Simulation summary

When Nb5Se4 (I4/m) is calculated with MS0, the N(E) within ~0.2 eV of E_F is 0.501 states/eV per atom.
We ran r2SCAN+rVV10 on Al3PdMg3Ge2 (10-10) (P-62m) (film thickness 5.8 Å) (remark: doubtful: it includes the strain energy of another functional's geometry) and found that its γ_surf is 1.17 J m⁻².
We ran r2SCAN+SOC on gallium on the boron site (GaB) (10-fold site) in Mo5B3 (Fmmm) (1/12 substitution) and found that its N(E) within ~0.4 eV of E_F is 0.504 states/eV per atom.
We ran r2SCAN on Pd4Cu3As (I4/mmm) and found that its N(E) within ~0.4 eV of E_F is 0.399 states/eV per atom.
When Na3Sr3P2Sb (P-62m) is calculated with r2SCAN, the CBM effective mass is 0.26 m0.
When La2Pt6Zn (P-3m1) is calculated with r2SCAN, the N(E) within ~0.2 eV of E_F is 0.312 states/eV per atom.
We ran r2SCAN on FeLiN (Pmn2_1) and found that its N(E) within ~0.2 eV of E_F is 0.294 states/eV per atom.
When TaSc2B2 (C2/c) is calculated with MS-B86bl, the N(E) within ~0.4 eV of E_F is 0.708 states/eV per atom.
When InAuHf (11-20) (P-6m2) (film thickness 9.3 Å) is calculated with HSE06 (remark: doubtful: it includes the strain energy of another functional's geometry), the γ_surf is 1.29 J m⁻².
We ran r2SCAN+D3(BJ) on ZnLa3N (11-20) (R-3c) (film thickness 3.5 Å) (remark: doubtful: it includes the strain energy of another functional's geometry) and found that its γ_surf is 1.10 J m⁻².
We ran SCAN on the (100) surface of GaAlBAs3 (Imm2) (11.3 Å film) and found that its VBM depth below vacuum is 4.83 eV.
When PdCo3Fe4 (I4/mmm) is calculated with PET-OMat-S (machine-learned potential), the bulk modulus B_0 is 173 GPa.